Relaxed structures from a DFT study of the etch step *TaCl + *Cl → TaCl2(g) (the Ta is an adatom, and takes Cl from the terrace) on Ta(110) with 0.8 Cl per nm² on its terrace

They can include metastable forms and reference structures, such as a clean host or a free molecule. Learned potentials proposed many of the starting structures, and made any amorphous part.

A slab (Cl2Ta65), relaxed in r2SCAN+rVV10 with the first 32 atoms held:
67
Lattice="11.4097 0 0 -3.8032 10.7572 0 0 0 22.5" pbc="T T F"
Ta 0.951 1.345 6
Ta 3.803 1.345 6
Ta 6.656 1.345 6
Ta 9.508 1.345 6
Ta 0 4.034 6
Ta 2.852 4.034 6
Ta 5.705 4.034 6
Ta 8.557 4.034 6
Ta -0.951 6.723 6
Ta 1.902 6.723 6
Ta 4.754 6.723 6
Ta 7.606 6.723 6
Ta -1.902 9.412 6
Ta 0.951 9.412 6
Ta 3.803 9.412 6
Ta 6.656 9.412 6
Ta 0 0 8.329
Ta 2.852 0 8.329
Ta 5.705 0 8.329
Ta 8.557 0 8.329
Ta -0.951 2.689 8.329
Ta 1.902 2.689 8.329
Ta 4.754 2.689 8.329
Ta 7.606 2.689 8.329
Ta -1.902 5.379 8.329
Ta 0.951 5.379 8.329
Ta 3.803 5.379 8.329
Ta 6.656 5.379 8.329
Ta -2.852 8.068 8.329
Ta 0 8.068 8.329
Ta 2.852 8.068 8.329
Ta 5.705 8.068 8.329
Ta 0.951 1.35 10.648
Ta 6.655 1.347 10.648
Ta -0.005 4.038 10.641
Ta 2.831 4.026 10.639
Ta 5.716 4.041 10.624
Ta -0.954 6.718 10.637
Ta 4.744 6.73 10.587
Ta 7.616 6.72 10.649
Ta -1.904 9.397 10.631
Ta 6.66 9.424 10.619
Ta 3.807 1.343 10.703
Ta 9.505 1.341 10.653
Ta 8.566 4.031 10.651
Ta 1.891 6.74 10.668
Ta 0.949 9.421 10.675
Ta 3.79 9.414 10.659
Ta 3.769 5.334 12.815
Ta 5.759 8.102 12.834
Ta 5.7 0.041 12.894
Ta 8.513 -0.001 12.884
Ta 11.402 0.011 12.881
Ta 7.652 2.649 12.899
Ta -0.936 2.705 12.897
Ta 1.854 2.696 12.941
Ta -1.866 5.361 12.902
Ta 0.899 5.388 12.881
Ta 6.644 5.371 12.919
Ta -2.818 8.043 12.92
Ta -0.059 8.08 12.89
Ta -1.031 10.692 12.948
Ta 4.859 2.771 12.969
Ta 2.855 8.097 13.127
Cl 3.518 1.549 14.749
Ta 4.798 6.666 14.805
Cl 2.969 7.962 15.684

A slab (Cl2Ta65), relaxed in r2SCAN+rVV10 with the first 32 atoms held:
67
Lattice="11.4097 0 0 -3.8032 10.7572 0 0 0 22.5" pbc="T T F"
Ta 0.951 1.345 6
Ta 3.803 1.345 6
Ta 6.656 1.345 6
Ta 9.508 1.345 6
Ta 0 4.034 6
Ta 2.852 4.034 6
Ta 5.705 4.034 6
Ta 8.557 4.034 6
Ta -0.951 6.723 6
Ta 1.902 6.723 6
Ta 4.754 6.723 6
Ta 7.606 6.723 6
Ta -1.902 9.412 6
Ta 0.951 9.412 6
Ta 3.803 9.412 6
Ta 6.656 9.412 6
Ta 0 0 8.329
Ta 2.852 0 8.329
Ta 5.705 0 8.329
Ta 8.557 0 8.329
Ta -0.951 2.689 8.329
Ta 1.902 2.689 8.329
Ta 4.754 2.689 8.329
Ta 7.606 2.689 8.329
Ta -1.902 5.379 8.329
Ta 0.951 5.379 8.329
Ta 3.803 5.379 8.329
Ta 6.656 5.379 8.329
Ta -2.852 8.068 8.329
Ta 0 8.068 8.329
Ta 2.852 8.068 8.329
Ta 5.705 8.068 8.329
Ta 0.955 1.34 10.634
Ta 3.795 1.339 10.621
Ta 9.511 1.342 10.635
Ta -0.016 4.022 10.636
Ta 1.883 6.737 10.599
Ta 7.609 6.733 10.621
Ta 3.809 9.432 10.636
Ta 6.662 9.41 10.634
Ta 6.652 1.349 10.653
Ta 2.851 4.04 10.668
Ta 5.705 4.034 10.7
Ta 8.552 4.037 10.652
Ta -0.957 6.739 10.654
Ta 4.748 6.723 10.668
Ta -1.907 9.416 10.67
Ta 0.934 9.413 10.654
Ta 0.917 5.336 12.843
Ta 2.881 8.114 12.842
Ta 5.669 0.014 12.872
Ta 8.589 0.018 12.907
Ta 11.386 0.017 12.885
Ta 2.82 0.074 12.892
Ta 4.729 2.589 12.935
Ta 1.902 2.682 12.896
Ta 7.649 2.659 12.884
Ta 10.451 2.652 12.906
Ta 6.742 5.436 12.935
Ta 9.483 5.408 12.871
Ta 5.711 8.067 12.897
Ta 8.476 8.074 12.893
Ta 3.739 5.424 12.998
Ta -0.039 8.095 13.118
Cl 5.399 4.25 14.733
Ta 1.888 6.734 14.834
Cl 0.05 8.035 15.684

A slab (Cl2Ta65), relaxed in r2SCAN+rVV10 with the first 32 atoms held:
67
Lattice="11.4097 0 0 -3.8032 10.7572 0 0 0 22.5" pbc="T T F"
Ta 0.951 1.345 6
Ta 3.803 1.345 6
Ta 6.656 1.345 6
Ta 9.508 1.345 6
Ta 0 4.034 6
Ta 2.852 4.034 6
Ta 5.705 4.034 6
Ta 8.557 4.034 6
Ta -0.951 6.723 6
Ta 1.902 6.723 6
Ta 4.754 6.723 6
Ta 7.606 6.723 6
Ta -1.902 9.412 6
Ta 0.951 9.412 6
Ta 3.803 9.412 6
Ta 6.656 9.412 6
Ta 0 0 8.329
Ta 2.852 0 8.329
Ta 5.705 0 8.329
Ta 8.557 0 8.329
Ta -0.951 2.689 8.329
Ta 1.902 2.689 8.329
Ta 4.754 2.689 8.329
Ta 7.606 2.689 8.329
Ta -1.902 5.379 8.329
Ta 0.951 5.379 8.329
Ta 3.803 5.379 8.329
Ta 6.656 5.379 8.329
Ta -2.852 8.068 8.329
Ta 0 8.068 8.329
Ta 2.852 8.068 8.329
Ta 5.705 8.068 8.329
Ta 9.515 1.349 10.641
Ta 0.956 1.357 10.64
Ta -0.009 4.041 10.644
Ta 2.831 4.017 10.617
Ta 5.723 4.034 10.628
Ta 8.569 4.027 10.645
Ta -0.954 6.718 10.634
Ta 1.877 6.731 10.65
Ta 4.758 6.732 10.58
Ta 7.629 6.714 10.644
Ta -1.909 9.4 10.625
Ta 6.663 9.411 10.64
Ta 3.808 1.348 10.699
Ta 6.66 1.34 10.659
Ta 0.947 9.42 10.672
Ta 3.789 9.415 10.697
Ta 3.721 5.295 12.765
Ta 0.025 0.022 12.866
Ta 5.676 0.041 12.889
Ta 8.552 0.044 12.937
Ta -0.949 2.694 12.901
Ta 1.849 2.701 12.948
Ta 7.653 2.656 12.907
Ta -1.847 5.352 12.901
Ta 0.891 5.405 12.92
Ta 6.661 5.365 12.932
Ta -2.811 8.037 12.909
Ta -0.043 8.074 12.9
Ta 5.789 8.076 12.875
Ta -1.015 10.688 12.946
Ta 4.856 2.758 12.978
Ta 2.799 8.032 12.98
Ta 4.804 6.459 14.708
Cl 3.485 1.564 14.752
Cl 4.32 9.049 14.854

A slab (Cl2Ta65, net moment 0.6 μB), relaxed in r2SCAN+rVV10 with the first 32 atoms held:
67
Lattice="11.4097 0 0 -3.8032 10.7572 0 0 0 22.5" pbc="T T F"
Ta 0.951 1.345 6
Ta 3.803 1.345 6
Ta 6.656 1.345 6
Ta 9.508 1.345 6
Ta 0 4.034 6
Ta 2.852 4.034 6
Ta 5.705 4.034 6
Ta 8.557 4.034 6
Ta -0.951 6.723 6
Ta 1.902 6.723 6
Ta 4.754 6.723 6
Ta 7.606 6.723 6
Ta -1.902 9.412 6
Ta 0.951 9.412 6
Ta 3.803 9.412 6
Ta 6.656 9.412 6
Ta 0 0 8.329
Ta 2.852 0 8.329
Ta 5.705 0 8.329
Ta 8.557 0 8.329
Ta -0.951 2.689 8.329
Ta 1.902 2.689 8.329
Ta 4.754 2.689 8.329
Ta 7.606 2.689 8.329
Ta -1.902 5.379 8.329
Ta 0.951 5.379 8.329
Ta 3.803 5.379 8.329
Ta 6.656 5.379 8.329
Ta -2.852 8.068 8.329
Ta 0 8.068 8.329
Ta 2.852 8.068 8.329
Ta 5.705 8.068 8.329
Ta 9.514 1.349 10.641
Ta 0.953 1.356 10.638
Ta -0.009 4.042 10.645
Ta 2.829 4.019 10.615
Ta 5.718 4.033 10.629
Ta 8.568 4.028 10.647
Ta -0.953 6.721 10.635
Ta 1.879 6.728 10.646
Ta 4.759 6.728 10.589
Ta 7.63 6.714 10.646
Ta -1.908 9.402 10.626
Ta 6.666 9.41 10.637
Ta 3.807 1.35 10.701
Ta 6.659 1.341 10.659
Ta 0.948 9.42 10.669
Ta 3.789 9.415 10.699
Ta 3.73 5.31 12.78
Ta 0.02 0.021 12.858
Ta 5.674 0.039 12.877
Ta 8.554 0.044 12.94
Ta -0.949 2.695 12.9
Ta 1.847 2.71 12.94
Ta 7.653 2.652 12.908
Ta -1.847 5.355 12.9
Ta 0.897 5.41 12.917
Ta 6.667 5.359 12.936
Ta -2.81 8.037 12.91
Ta -0.039 8.079 12.901
Ta 5.788 8.078 12.873
Ta -1.015 10.691 12.949
Ta 4.851 2.764 12.983
Ta 2.806 8.021 12.979
Ta 4.88 6.456 14.743
Cl 3.463 1.58 14.753
Cl 4.307 9.048 14.866

A slab (Cl2Ta65), relaxed in r2SCAN+rVV10 with the first 32 atoms held:
67
Lattice="11.4097 0 0 -3.8032 10.7572 0 0 0 22.5" pbc="T T F"
Ta 0.951 1.345 6
Ta 3.803 1.345 6
Ta 6.656 1.345 6
Ta 9.508 1.345 6
Ta 0 4.034 6
Ta 2.852 4.034 6
Ta 5.705 4.034 6
Ta 8.557 4.034 6
Ta -0.951 6.723 6
Ta 1.902 6.723 6
Ta 4.754 6.723 6
Ta 7.606 6.723 6
Ta -1.902 9.412 6
Ta 0.951 9.412 6
Ta 3.803 9.412 6
Ta 6.656 9.412 6
Ta 0 0 8.329
Ta 2.852 0 8.329
Ta 5.705 0 8.329
Ta 8.557 0 8.329
Ta -0.951 2.689 8.329
Ta 1.902 2.689 8.329
Ta 4.754 2.689 8.329
Ta 7.606 2.689 8.329
Ta -1.902 5.379 8.329
Ta 0.951 5.379 8.329
Ta 3.803 5.379 8.329
Ta 6.656 5.379 8.329
Ta -2.852 8.068 8.329
Ta 0 8.068 8.329
Ta 2.852 8.068 8.329
Ta 5.705 8.068 8.329
Ta 0.956 1.339 10.646
Ta 3.803 1.345 10.639
Ta 6.651 1.35 10.646
Ta 9.508 1.345 10.64
Ta -0.008 4.022 10.636
Ta 8.551 4.037 10.647
Ta 1.902 6.723 10.607
Ta 7.607 6.723 10.639
Ta 3.812 9.425 10.636
Ta 6.662 9.41 10.646
Ta 2.86 4.038 10.659
Ta 5.704 4.034 10.666
Ta -0.948 6.732 10.66
Ta 4.753 6.715 10.66
Ta -1.901 9.412 10.666
Ta 0.943 9.407 10.661
Ta 0.935 5.355 12.842
Ta 2.87 8.092 12.841
Ta 5.675 0.002 12.874
Ta 8.562 0.006 12.905
Ta 11.374 0.026 12.893
Ta 2.806 0.061 12.889
Ta 4.8 2.629 12.89
Ta 1.931 2.685 12.873
Ta 7.643 2.663 12.893
Ta 10.454 2.682 12.904
Ta 6.728 5.354 12.889
Ta 9.497 5.406 12.874
Ta 5.719 8.041 12.873
Ta 8.485 8.091 12.89
Ta 3.835 5.356 13.118
Ta -0.032 8.088 13.119
Ta 1.903 6.725 14.926
Cl 3.769 5.403 15.658
Cl 0.035 8.043 15.659

A slab (Cl2Ta65), relaxed in r2SCAN+rVV10 with the first 32 atoms held:
67
Lattice="11.4097 0 0 -3.8032 10.7572 0 0 0 22.5" pbc="T T F"
Ta 0.951 1.345 6
Ta 3.803 1.345 6
Ta 6.656 1.345 6
Ta 9.508 1.345 6
Ta 0 4.034 6
Ta 2.852 4.034 6
Ta 5.705 4.034 6
Ta 8.557 4.034 6
Ta -0.951 6.723 6
Ta 1.902 6.723 6
Ta 4.754 6.723 6
Ta 7.606 6.723 6
Ta -1.902 9.412 6
Ta 0.951 9.412 6
Ta 3.803 9.412 6
Ta 6.656 9.412 6
Ta 0 0 8.329
Ta 2.852 0 8.329
Ta 5.705 0 8.329
Ta 8.557 0 8.329
Ta -0.951 2.689 8.329
Ta 1.902 2.689 8.329
Ta 4.754 2.689 8.329
Ta 7.606 2.689 8.329
Ta -1.902 5.379 8.329
Ta 0.951 5.379 8.329
Ta 3.803 5.379 8.329
Ta 6.656 5.379 8.329
Ta -2.852 8.068 8.329
Ta 0 8.068 8.329
Ta 2.852 8.068 8.329
Ta 5.705 8.068 8.329
Ta 9.507 1.334 10.648
Ta -0.014 4.018 10.629
Ta 2.829 3.993 10.604
Ta 5.733 4.014 10.647
Ta 1.905 6.736 10.646
Ta 4.79 6.784 10.569
Ta -1.896 9.412 10.649
Ta 6.646 9.41 10.644
Ta 3.825 1.342 10.698
Ta 6.656 1.338 10.654
Ta 0.949 1.351 10.668
Ta 8.565 4.025 10.652
Ta -0.965 6.726 10.651
Ta 7.613 6.716 10.651
Ta 0.947 9.413 10.667
Ta 3.786 9.419 10.682
Ta 3.92 5.468 12.659
Ta 11.392 0 12.895
Ta 7.623 2.643 12.903
Ta -0.922 2.693 12.893
Ta 0.911 5.338 12.874
Ta 6.745 5.317 12.908
Ta 9.456 5.403 12.905
Ta -0.029 8.079 12.895
Ta 5.694 8.067 12.91
Ta 8.541 8.09 12.891
Ta -0.96 10.732 12.881
Ta 1.924 10.743 12.89
Ta 4.769 10.723 12.901
Ta 1.884 2.747 12.99
Ta 4.804 2.727 13.023
Ta 2.853 8.009 13.163
Ta 2.766 5.2 14.873
Cl 3.18 2.811 15.25
Cl 2.721 7.471 15.684

A slab (Cl2Ta65), relaxed in r2SCAN+rVV10 with the first 32 atoms held:
67
Lattice="11.4097 0 0 -3.8032 10.7572 0 0 0 22.5" pbc="T T F"
Ta 0.951 1.345 6
Ta 3.803 1.345 6
Ta 6.656 1.345 6
Ta 9.508 1.345 6
Ta 0 4.034 6
Ta 2.852 4.034 6
Ta 5.705 4.034 6
Ta 8.557 4.034 6
Ta -0.951 6.723 6
Ta 1.902 6.723 6
Ta 4.754 6.723 6
Ta 7.606 6.723 6
Ta -1.902 9.412 6
Ta 0.951 9.412 6
Ta 3.803 9.412 6
Ta 6.656 9.412 6
Ta 0 0 8.329
Ta 2.852 0 8.329
Ta 5.705 0 8.329
Ta 8.557 0 8.329
Ta -0.951 2.689 8.329
Ta 1.902 2.689 8.329
Ta 4.754 2.689 8.329
Ta 7.606 2.689 8.329
Ta -1.902 5.379 8.329
Ta 0.951 5.379 8.329
Ta 3.803 5.379 8.329
Ta 6.656 5.379 8.329
Ta -2.852 8.068 8.329
Ta 0 8.068 8.329
Ta 2.852 8.068 8.329
Ta 5.705 8.068 8.329
Ta 0.006 4.028 10.646
Ta 2.834 4.018 10.617
Ta 5.685 4.006 10.593
Ta 8.585 4.017 10.639
Ta 7.637 6.775 10.569
Ta -1.906 9.408 10.64
Ta 0.952 1.336 10.65
Ta 6.675 1.348 10.697
Ta 9.512 1.335 10.656
Ta 3.798 1.353 10.669
Ta -0.947 6.716 10.651
Ta 1.883 6.732 10.665
Ta 4.759 6.732 10.678
Ta 0.948 9.419 10.651
Ta 3.789 9.418 10.662
Ta 6.649 9.414 10.657
Ta 6.783 5.473 12.699
Ta 2.815 0.007 12.899
Ta -0.919 2.642 12.899
Ta 1.928 2.713 12.89
Ta -1.835 5.302 12.913
Ta 3.734 5.306 12.927
Ta 0.855 5.418 12.895
Ta -0.03 8.111 12.895
Ta 2.78 8.118 12.921
Ta 8.531 8.057 12.922
Ta -3.776 10.716 12.903
Ta 1.889 10.735 12.9
Ta 4.782 10.732 12.875
Ta 4.743 2.745 12.95
Ta 7.682 2.722 13.02
Ta 5.732 8.064 13.023
Ta 5.597 4.839 14.825
Cl 4.209 6.982 14.936
Cl 6.191 2.496 15.181
